According to LMBJ, MgB2Te4 in I4/m has a CBM effective mass of 0.37 m_0.
According to DD-PBE0, InSbCl6 in C2/m has a computed band-gap energy of 2.73 eV.
According to rVV10, U2NBiTe2 in P-4m2 has an E_form of -0.10 eV per atom.
At the EAM (force field) level, TiMo2 intermetallic in Fd-3m shows a lowest optical-branch frequency at the BZ center (negative for an imaginary mode) of 88.35 cm-1.
According to DFT (r2SCAN), ordered Sn0.3Ge0.4Si0.3 in Imm2 (+1.5% biaxial strain parallel to (001), zero out-of-plane strain) has a strain energy per atom of 4.961 meV atom⁻¹ and a mean in-plane stress σ∥ (positive = tensile) of 2.148 GPa.
At the rev-vdW-DF2 level, ordered W0.25Mo0.75S0.25Se1.75 in Pm shows a volume of 20.2 Å^3/atom.
According to rev-vdW-DF2, CuGaTe2 in Pm (-0.8% biaxial strain in the (001) plane) has a N(E) within ~0.2 eV of EF of 0.078 states/eV per atom, a strain energy per atom of 0.774 meV atom⁻¹ and a mean in-plane stress σ∥ (positive = tensile) of -0.565 GPa.
At the PET-OMat-S (machine-learned potential) level, AgGe2As3 in Cc shows a polycrystalline shear modulus in the Voigt-Reuss-Hill approximation of 21.01 GPa, a polycrystalline Young's modulus (Hill) of 55.73 GPa, a Poisson's ratio (Voigt–Reuss–Hill average) of 0.326, a polycrystalline longitudinal elastic wave velocity vl of 3.922 km s⁻¹, a transverse wave speed cT in a polycrystalline solid of 1.991 km s⁻¹ and a θD from the mean sound velocity of 227.4 K.
According to MVS, magnesium tungsten selenide (MgW5Se8) in F-43m has a CBM effective mass of 0.54 m_0.
At the rMS-RPBEl level, calcium platinum silicide (CaPt3Si2) in P6/mmm shows a N(E) within ~0.2 eV of EF of 0.460 states/eV per atom.
At the MACE-MPA-0 (machine-learned potential) level, IrPtAg2Al4 intermetallic in P4mm (+3% strain along the [100] axis, no transverse cell relaxation) shows a strain energy per atom of 6.342 meV atom⁻¹ and a uniaxial stress (tension positive) of 4.048 GPa.
At the MACE-MPA-0 (machine-learned potential) level, Zn3Al3Si2TaO14 in P321 shows a volume of 11.1 Å^3/atom.
At the MACE-MPA-0 (machine-learned potential) level, Ba2YInAg2S2Se4 in C2/m (-0.75% [100] uniaxial strain) shows a strain energy per atom of 0.225 meV atom⁻¹ and a uniaxial stress (tension positive) of -0.362 GPa.
According to DFT-PBEsol, Pd2CuSn intermetallic in P4/mmm has an E_form of -0.40 eV per atom.
According to DFT-PBEsol, a sheet of FeCl3 (remark: not the ground state) has a maximum spin magnetic moment on a single atom of 3.799 μB.
At the DFT-PBEsol level, cobalt palladium boride (CoPd7B4) in Amm2 shows a N(E) within ~0.4 eV of EF of 0.531 states/eV per atom, a spin polarization ratio near the Fermi energy of -8.62 % and a maximum spin magnetic moment on a single atom of 0.401 μB.
At the DFT (LDA) level, RbCrSe2 in R-3m (spins up-up-down-down) shows a maximum spin magnetic moment on a single atom of 2.742 μB and an energy relative to the ferromagnetically initialized state of 49.37 meV per Cr atom.
According to DFT-PBEsol, HfIrSn in F-43m has a volume of 20.8 Å^3/atom.
According to DFT (r2SCAN), Ni5S in C2/m has a polycrystalline shear modulus in the Voigt-Reuss-Hill approximation of 64.81 GPa, a polycrystalline Young's modulus (Hill) of 175.2 GPa, a Poisson's ratio (Voigt–Reuss–Hill average) of 0.352, a polycrystalline longitudinal elastic wave velocity vl of 5.796 km s⁻¹, a transverse wave speed cT in a polycrystalline solid of 2.769 km s⁻¹ and a θD from the mean sound velocity of 421.3 K.
At the hybrid DFT (HSE06) level, Bi2Si3O9 in P63/m (at 2 GPa) shows a computed band-gap energy of 4.99 eV.
According to r²SCAN+D3(BJ), GaSF in P3m1 (at 2 GPa) has a volume of 18.2 Å^3/atom.
At the PET-MAD-S 1.6 (machine-learned potential) level, Ti3Nb2V2N7 in R3m shows an E_form of -1.52 eV per atom.
According to DFT-PBEsol, LiSb3O4Br2 in Amm2 (on the lattice of LiSb3O4Cl2) has an incompressibility of 74 GPa.
At the PET-OMat-S (machine-learned potential) level, PtAs in P63/mmc shows a lowest optical-branch frequency at the BZ center (negative for an imaginary mode) of 24.09 cm-1.
At the hybrid DFT (HSE06) level, CoAgBi6 intermetallic in R-3 shows a computed band-gap energy of 0.00 eV.
According to DFT (r2SCAN), Ag5Ga3 intermetallic in C2/m has a volume of 16.9 Å^3/atom.
At the PET-OMAD-S (machine-learned potential) level, ordered Mg0.25Zn0.75Pt in I4/mmm shows a volume of 14.2 Å^3/atom.
According to r²SCAN+D3(BJ), carbon diselenide (CSe2) in Cmce has a volume of 28.9 Å^3/atom.
At the PET-MAD-S 1.6 (machine-learned potential) level, tetragonal cesium lead bromide (-3% [100] uniaxial strain) shows a strain energy per atom of 2.047 meV atom⁻¹ and a uniaxial stress (tension positive) of -0.507 GPa.
At the hybrid DFT (HSE06) level, ordered Cu2NiSi0.5Ge0.5O5 in Cm (+1.5% [001] uniaxial strain) shows a magnetic moment per atom of 0.44 μB/atom.
According to PET-MAD-S 1.6 (machine-learned potential), lutetium selenide (Lu6Se5) in C2/m (in the unit cell of Sc6Se5) has an incompressibility of 119 GPa.
According to DFT-PBEsol, Ru5Pt2Si2Ge2 in P3m1 has a N(E) within ~0.4 eV of EF of 0.793 states/eV per atom.